Formula	Symmetry	System	Theory	Energy of substitution [eV]
Pt2Ni3	R-3m	Co substituting for Pt, 1 in 14	GGA-PBEsol	-0.03